Computed values

Within DFT (r2SCAN), the Sc4Sb3Se(201) surface (Cmmm) (remark: on (201), N next to Sc, H to Sb and Sc) is found to have a dissociation barrier of adsorbed NH3 (r2SCAN) of 1.87 eV, a ΔE‡_diss from NH3(g) (r²SCAN) of 0.82 eV and a r2SCAN TS energy for NH3 dissociation relative to the gas-phase molecule and clean surface of 0.821 eV.

Within DFT (r2SCAN), the point defect F_i in Hf2Al3C4 (P63/mmc) is found to have a F–host binding energy for a single guest atom of 1.50 eV, a ΔV on adding one F atom of 7.6 Å³ and a change in total magnetic moment of the cell on adding one F atom of 0.00 μ_B.

Within r2SCAN+rVV10, Li9SrPd3 (C2/m) is found to have a formation energy from the elements of -0.23 eV atom⁻¹.

Within DFT (r2SCAN), the point defect Al_i in BaMg6Ge2 (P4/mmm) (remark: with the framework broken) is found to have an Al–host binding energy for a single guest atom of -2.00 eV.

Within DFT (r2SCAN), Ti4CN3 (I4/mmm) is found to have a bulk modulus of 287 GPa.

Within r2SCAN+rVV10, averaged at 300 K, Ca2(O2)F2 (P-3m1) (remark: or more) is found to have an average effective mass of holes of 50.00 m_e.

Within PET-MAD, by classical dynamics, ZrOsSi (Pnma) (temperature: 1600) is found to have a mean linear thermal expansion coefficient from 300 to 1600 K by molecular dynamics with a universal interatomic potential of 8.7 ppm/K.

SrAlSiN3 (P21) was studied in an estimate of Ce³⁺'s light (r2SCAN+U ΔSCF and a learned potential's force constants, scaled to measurement), where its estimated photon energy of 5d → 4f emission from trivalent cerium equals 2.39 eV.

Sc16Ge15RuO56 (R-3m) was studied in hybrid DFT (HSE06), where its computed electronic band gap equals 2.72 eV.

Within r2SCAN+rVV10, without spin-orbit coupling, over all directions, delafossite CuTaN2 (R-3m) is found to have an effective mass of electrons of 0.40 m_e.

The (010) surface of ZrPdAl2 (Cmcm) was studied in DFT (r2SCAN), where its work function equals 4.43 eV.

Within r2SCAN+rVV10, the (311) surface of Ca4Sb2Te (Fd-3m) is found to have a specific surface energy of 0.63 J/m^2.